Simulation summary

1. Ti2Ni2Ir2ZnAl (space group P-4m2): DFT-r2SCAN size of the Zn NMR quadrupolar coupling CQ 0.548 MHz, max. NQR freq. (Zn) 0.164 MHz, Vzz at the Al nucleus 0.51 ×10²¹ V/m², EFG asymmetry (Al) 0.00, size of the Al NMR quadrupolar coupling CQ 1.80 MHz, max. NQR freq. (Al) 0.541 MHz